With r2SCAN-D4//PBE0-D3(BJ), we obtain for gaseous ReCl3 (remark: a ground state's spin is unsure) an E(triplet) − E(quintet) of 17.5 kJ mol⁻¹ and an energy of the broken-symmetry singlet relative to the quintet of 37.7 kJ/mol. Calculations on gaseous Fe(OAc)2 with PBE0-D3(BJ) yield an E(triplet) − E(quintet) of 60.2 kJ mol⁻¹.